First-principles data

We ran PBEsol on hafnium lead carbide MAX phase and found that its resistivity ρ at 300 K is 15.3 μΩ-cm.